Calculated properties

formula	symmetry	system	functional	EA [eV]
F$_6$NiPd	#148	(11$\bar{2}$0) slab, thickness t = 12.3 Å	GGA-PBEsol	7.98
alpha-B	R-3m	(10-11) surface, 4.0 Å film	LDA	5.22
Cs2SnBr4I2	I4/mmm	(100) surface, 11.9 Å film	LDA	5.14
ordered In$_{0.2}$Al$_{0.8}$N	#82	(1 0 0) slab, thickness t = 7.1 Å	PBEsol+D3	5.23